DFT results

Calculations on Ba2Pt3HgSn4 in P-4m2 with LDA (remark: doubtful) yield a near-Fermi-level density of states (DOS, window half-width ≈ 0.2 eV) of 0.468 states/eV per atom.
With optB86b-vdW, we obtain for SrRh₄P₃ in P4/mmm a near-Fermi-level density of states (DOS, window half-width ≈ 0.2 eV) of 0.354 states/eV per atom.
Calculations on IrNi₂Si₆ in I4/mmm with r²SCAN yield a near-Fermi-level density of states (DOS, window half-width ≈ 0.2 eV) of 0.152 states/eV per atom.
Calculations on WNb₂Ge₂Si₄ in C2/m (uniaxial [001] strain of +1%) with r²SCAN yield a near-Fermi-level density of states (DOS, window half-width ≈ 0.2 eV) of 0.258 states/eV per atom, an energy relative to the unstrained structure of 1.741 meV/atom and a uniaxial stress σ (positive in tension) of 3.728 GPa.
Calculations on NbMo2CrN2 in P4mm (+2% biaxial strain in the (001) plane) with GGA-PBEsol yield a near-Fermi-level density of states (DOS, window half-width ≈ 0.2 eV) of 0.422 states/eV per atom, a DOS spin polarization near EF of 6.47 %, a largest local spin magnetic moment μ_spin of 2.156 μ_B, a MAE (positive for easy axis) of 0.041 meV/atom, a volumetric magnetocrystalline anisotropy Kmc (positive for easy axis, negative for easy plane) of 0.548 MJ/m³ and an atomic orbital magnetic moment (most magnetic element) of -0.045 μ_B.
With LDA, we obtain for TaAu₃ in I4/mmm a near-Fermi-level density of states (DOS, window half-width ≈ 0.2 eV) of 0.388 states/eV per atom and an avg. Fermi velocity vF of 5.326 10⁵ m/s.
Calculations on FeNi4Zn3 in P4/mmm with r²SCAN yield a near-Fermi-level density of states (DOS, window half-width ≈ 0.2 eV) of 0.500 states/eV per atom, a DOS spin polarization near EF of -40.00 % and a largest local spin magnetic moment μ_spin of 3.019 μ_B.
Calculations on D019 Ti₃Sn in P6₃/mmc (uniaxial [0001] strain of -0.75%) with r²SCAN (remark: doubtful: the average over energy may be far from the value at the Fermi level itself, and can even change the other way) yield a near-Fermi-level density of states (DOS, window half-width ≈ 0.2 eV) of 1.020 states/eV per atom.
Calculations on Ag₃In₂Sn₃ in R3̄m with WC yield a near-Fermi-level density of states (DOS, window half-width ≈ 0.2 eV) of 0.334 states/eV per atom.
Calculations on Nb₂MoSe₄Te₂ in P3m1 with HSE06 yield a near-Fermi-level density of states (DOS, window half-width ≈ 0.2 eV) of 0.176 states/eV per atom, a DOS spin polarization near EF of -44.67 % and a largest local spin magnetic moment μ_spin of 0.703 μ_B.
Calculations on Cu₃Co₄Ru in Cm with GGA-PBEsol yield a near-Fermi-level density of states (DOS, window half-width ≈ 0.2 eV) of 0.967 states/eV per atom, a DOS spin polarization near EF of -56.39 % and a largest local spin magnetic moment μ_spin of 1.712 μ_B.
Calculations on Cr₂AsTe₆ in P3̄1m with LDA yield a near-Fermi-level density of states (DOS, window half-width ≈ 0.2 eV) of 0.516 states/eV per atom, a DOS spin polarization near EF of -0.95 % and a largest local spin magnetic moment μ_spin of 2.228 μ_B.
Calculations on V₃Si₄Ge₂ in C2 with SCAN+rVV10 yield a near-Fermi-level density of states (DOS, window half-width ≈ 0.2 eV) of 0.546 states/eV per atom.
Calculations on TaP (tantalum phosphide) in Cmcm (biaxial ε∥ = +2%, (001) plane) with SCAN yield a near-Fermi-level density of states (DOS, window half-width ≈ 0.2 eV) of 0.352 states/eV per atom, an avg. Fermi velocity vF of 5.640 10⁵ m/s, an energy relative to the unstrained structure of 4.594 meV/atom and a half-trace of the in-plane stress tensor (compression negative) of 2.656 GPa.
Calculations on YScAu₂Cd₂ in P4/mmm (biaxial ε∥ = -3%, (110) plane) with SCAN yield a near-Fermi-level density of states (DOS, window half-width ≈ 0.2 eV) of 0.425 states/eV per atom.
With r²SCAN, we obtain for NbCrSi3C5 in P3m1 a near-Fermi-level density of states (DOS, window half-width ≈ 0.2 eV) of 0.263 states/eV per atom, a DOS spin polarization near EF of 17.24 % and a largest local spin magnetic moment μ_spin of 2.183 μ_B.
With BEEF-vdW, we obtain for LaAg₄Al₂ in I4/mmm (lattice parameters set to LaPd₄Al₂ values) a near-Fermi-level density of states (DOS, window half-width ≈ 0.2 eV) of 0.417 states/eV per atom.
Calculations on rocksalt cerium nitride (biaxial ε∥ = +0.5%, (111) plane) with LAK yield a near-Fermi-level density of states (DOS, window half-width ≈ 0.2 eV) of 1.249 states/eV per atom, an avg. Fermi velocity vF of 2.068 10⁵ m/s, an energy relative to the unstrained structure of 0.656 meV/atom and a half-trace of the in-plane stress tensor (compression negative) of 1.348 GPa.
With LDA, we obtain for La₃Co₂NiSn₃ in P6̄2m a near-Fermi-level density of states (DOS, window half-width ≈ 0.2 eV) of 0.653 states/eV per atom.
With PBEsol+SOC, we obtain for In₂AlSe₄ in I4̄ a near-Fermi-level density of states (DOS, window half-width ≈ 0.2 eV) of 0.329 states/eV per atom.
Calculations on TaNb₃B₄ in Pm3̄m (uniaxial [110] strain of +1.6%) with r²SCAN+D3(BJ) yield a near-Fermi-level density of states (DOS, window half-width ≈ 0.2 eV) of 0.210 states/eV per atom, an energy relative to the unstrained structure of 3.472 meV/atom and a uniaxial stress σ (positive in tension) of 5.700 GPa.
With GGA-PBEsol, we obtain for Rb₂NaFeH₆ in P3̄m1 a near-Fermi-level density of states (DOS, window half-width ≈ 0.2 eV) of 0.693 states/eV per atom and a DOS spin polarization near EF of -100 %.
Calculations on Co7Cu in Imm2 with r²SCAN yield a near-Fermi-level density of states (DOS, window half-width ≈ 0.2 eV) of 0.635 states/eV per atom, a DOS spin polarization near EF of -59.11 % and a largest local spin magnetic moment μ_spin of 1.918 μ_B.
With GGA-PBEsol, we obtain for AgInSe2 in R-3m (+2% uniaxial strain along [11-20]) a near-Fermi-level density of states (DOS, window half-width ≈ 0.2 eV) of 0.366 states/eV per atom, an avg. Fermi velocity vF of 4.730 10⁵ m/s, an energy relative to the unstrained structure of 1.705 meV/atom and a uniaxial stress σ (positive in tension) of 1.375 GPa.